DFT results

Sc5Au4In (P4/mmm) by r2SCAN -> interband contribution to ε2 at 3 eV 9.2, interband contribution to ε2 at 5 eV 8.8
Sc6GeAs2Se3 (C2/m) by r2SCAN -> Bader volume averaged over Sc sites 11.3 Å3, Bader volume averaged over Ge sites 30.1 Å3, Bader volume averaged over As sites 29.9 Å3, Bader volume averaged over Se sites 29.9 Å3
Ba4PAt3 (Cmmm) by r2SCAN+rVV10 -> electronic DOS at the Fermi energy 0.49 per eV per atom
WPd2Pt3 (Cmmm) by r2SCAN -> interband contribution to ε2 at 0.5 eV 77, interband contribution to ε2 at 0.75 eV 67, interband contribution to ε2 at 1 eV 53, interband contribution to ε2 at 1.25 eV 44, interband contribution to ε2 at 1.5 eV 43, interband contribution to ε2 at 2 eV 45
InNb6Te3Se5 (P-6) by r2SCAN -> heat of formation -0.78 eV atom⁻¹
MgO (magnesium oxide) (P3m1) by r2SCAN shifted to the HSE06 gap -> direct absorption edge (α = 1 μm⁻¹) 5.26 eV, theoretical energy difference ΔE (absorption onset minus band gap) 0.04 eV, direct absorption edge (α = 10 μm⁻¹) 5.78 eV, direct optical absorption coefficient α at λ = 589 nm 0.00 per μm, limiting efficiency of a 0.5-micrometre-thick solar cell based on the direct absorption spectrum 0.0 %
HgSiSe3 (P-1) by r2SCAN+rVV10 -> cell volume per atom 26.8 Å³ per atom
TlSrHoCl6 (P-31c) by r2SCAN+rVV10 (remark: 4f levels left out) -> E_above_hull 54 meV/atom, ρ_calc 3.83 g cm⁻³, formation energy with SOC -2.398 eV atom⁻¹
Ca2Pd4CuGa3 (P-4m2) by r2SCAN -> average Ca Bader charge 1.43 e, average Pd Bader charge -0.85 e, average Cu Bader charge -0.05 e, average Ga Bader charge 0.20 e
NASICON-type BaZr4(PO4)6 by r2SCAN shifted to the HSE06 gap -> direct absorption edge (α = 1 μm⁻¹) 6.47 eV, theoretical energy difference ΔE (absorption onset minus band gap) 0.04 eV, direct absorption edge (α = 10 μm⁻¹) 6.61 eV, direct optical absorption coefficient α at λ = 589 nm 0.00 per μm, limiting efficiency of a 0.5-micrometre-thick solar cell based on the direct absorption spectrum 0.0 %
Ti6Pt7Al16 (Fm-3m) by r2SCAN -> average Ti Bader charge 1.05 e, average Pt Bader charge -4.69 e, average Al Bader charge 1.66 e
K2TlSnCl5 (Cmc21) by r2SCAN+rVV10 -> occupied Sn 5s band centre relative to the VBM -4.71 eV, 5p orbital population per Sn atom (occupied states) 1.4, 3p orbital population per Cl atom (occupied states) 5.6, occupied Cl 3p band centre relative to the VBM -2.52 eV
La2Mg3Sn4 (Cmce) by r2SCAN -> ρ × λ (worst axis) 46.2 ×10⁻¹⁶ Ω m²
SrLa3NiCoO8 (Pm) by r2SCAN+U -> Bader volume averaged over Sr sites 15.7 Å3, Bader volume averaged over La sites 17.9 Å3, Bader volume averaged over Ni sites 7.9 Å3, Bader volume averaged over Co sites 7.5 Å3, Bader volume averaged over O sites 12.7 Å3
ScZrAl2 (Pmma) by r2SCAN -> volume-normalised absorption cross-section of a small spherical particle in water over 400–700 nm 15 μm²/μm³, volume-normalised absorption cross-section of a small spherical particle in water over 700–1350 nm 5.3 μm²/μm³
CrPt6Al (P4/mmm) by r2SCAN -> average Cr Bader charge 1.18 e, average Pt Bader charge -0.56 e, average Al Bader charge 2.18 e
Sr4Pd3Ge (Pmm2) by r2SCAN -> reflection dip wavelength λ_dip 440 nm, R_min at the reflectivity dip 36 %
GdSb (Fm-3m) by r2SCAN+rVV10 -> Sb 5p-band center vs. EF (occupied states) -2.09 eV
Ba5InBr5 (C2/m) by r2SCAN+rVV10 -> interband contribution to ε2 at 3 eV 2.2, interband contribution to ε2 at 5 eV 1.9
Pt7Ge (Fm-3m) by r2SCAN -> dNN(Pt–Ge) 2.78 Å, smallest platinum–platinum separation d_min 2.78 Å
Zr3NiIr2Zn2In (Amm2) by r2SCAN -> volume-normalised absorption cross-section of a small spherical particle in water over 400–700 nm 13 μm²/μm³, volume-normalised absorption cross-section of a small spherical particle in water over 700–1350 nm 5.6 μm²/μm³
alpha-Cu2P2O7 (C2/c) by r2SCAN -> magnetic moment per atom 0.00 μB/atom
RbRa2BiO5 (Immm) by r2SCAN -> VB1–VB2 splitting 0.06 eV
1T-TiTe2 (P-3m1) by r2SCAN+rVV10 -> volume-normalised absorption cross-section of a small spherical particle in water over 400–700 nm 14 μm²/μm³, volume-normalised absorption cross-section of a small spherical particle in water over 700–1350 nm 6.5 μm²/μm³